Calculated properties

When vacancy-mediated La diffusion in TiC in Fm$\bar{3}$m (Ti-site substitutional–vacancy pair, vacancy also on the Ti site) is calculated with RPBE on r²SCAN geometries (remark: not checked against measurements; a lower path may be missing; activation energies built on it missed their lab check), the migration energy for three-dimensional diffusion is 4.87 eV.

We ran HSE06 on interstitial Ga (Ga$_{i}$) diffusion in alpha-quartz GeO$_{2}$ in P3$_{1}$21 (path: the lowest for long-range travel along one line, charge +3) (remark: not checked against measurements) and found that its migration energy is 0.39 eV.